{"formula": "amorphous InGaZnO4 generated with a cooling rate of 3 K/ps", "case": "O atom (bonded to 2 In and 2 Zn; 3.65 Å from the defect) at interstitial H (charge +1; as a hydroxyl; nearest metals Zn at 2.5 Å, In at 2.6 Å, Ga at 2.9 Å, Zn at 2.9 Å and Zn at 3.1 Å)", "xc": "r2SCAN meta-GGA", "remark": "not checked against measurements; a learned potential made the glass; includes a lasting rearrangement of the glass; without the cell's charged background, about 0.2 eV higher per unit of positive charge; with the core hole its sign may differ", "initial-state O 1s binding-energy shift (relative to its element's mean in the defect-free film) [eV]": 0.43, "initial-state O 1s binding-energy shift (relative to the same atom without the defect) [eV]": 0.09}